Simulation summary

quartz (SiO2) (P3221, trigonal), nearest-neighbor Ga_Si–Zr_Si pair, charge 0, spin 1/2, about C1 symmetry, nucleus: Zr with 4 O at 1.90 to 2.05 Å, part of the defect, 2.05 Å from the atom with the most spin by PBEsol on HSE06 geometries (remark: HSE06, which gave the structure, may spread the hole too far) => ⁹¹Zr quadrupole coupling constant C_Q 18.4 MHz, atomic spin population (Voronoi partitioning) -0.005 electrons
hexagonal GaN, nearest-neighbor O_N–Vac_N pair, μ_tot(q = +2) = 0 μB, μ_tot(q = +1) = 1 μB, q = +2 in a metastable atomic configuration by HISS + one-dimensional multiphonon theory with HSE06 coupling (remark: the pair isn't bound at some charges; from an extrapolated curve; such values missed their lab check badly, and real capture can be far faster) => electron-capture cross section of the +2 charge state at 300 K, direct multiphonon process 2.6e-14 cm²